Simulation summary

* GeSi3TiZr in C2: PBE density of states within about 0.2 eV of the Fermi level 0.353 states/eV per atom
* PtSi2Ti, (010) slab, about 9 Å thick (on the ordered crystal's own axes): PBE density of states within about 0.2 eV of the Fermi level 0.578 states/eV per atom
* L21 Mn2SiV: PBEsol density of states within about 0.2 eV of the Fermi level 0.715 states/eV per atom, mean Fermi velocity 2.454 10⁵ m/s, spin polarisation near the Fermi level -32.32 %, largest spin moment on one atom 0.496 μB
* NbC in P63/mmc, (10-10) surface, 6.4 Å film: LDA density of states within about 0.2 eV of the Fermi level 0.609 states/eV per atom
* HfN2Ti(0 1 0) slab in C2/m, 4.6 Å film: r2SCAN density of states within about 0.2 eV of the Fermi level 0.614 states/eV per atom
* MoNb2W in Cmmm: PBEsol density of states within about 0.2 eV of the Fermi level 0.610 states/eV per atom, mean Fermi velocity 6.968 10⁵ m/s, shear modulus (Hill average) 89.14 GPa, Young's modulus (Hill average) 238.2 GPa, Poisson's ratio (Hill average) 0.336, longitudinal speed of sound in a polycrystal 5.527 km/s
* HfOSi(1 0 0) slab in P4/nmm, 4.9 Å film: rev-vdW-DF2 (remark: doubtful) density of states within about 0.2 eV of the Fermi level 0.278 states/eV per atom
* GeMoSi(1 0 0) slab in I4mm, 8.2 Å film: PBE density of states within about 0.2 eV of the Fermi level 0.664 states/eV per atom
* NbO4W in I-4m2: PBE density of states within about 0.2 eV of the Fermi level 0.247 states/eV per atom
* AlSc2(10-10) slab in P6_3/mmc, 8.4 Å film: r2SCAN density of states within about 0.2 eV of the Fermi level 0.733 states/eV per atom
* CHf3N2(10-10) slab in P-3m1, 8.4 Å film: PBE density of states within about 0.2 eV of the Fermi level 0.354 states/eV per atom
* CoMoGe2 in P21, (100) surface, 14.5 Å film: PBEsol density of states within about 0.2 eV of the Fermi level 0.531 states/eV per atom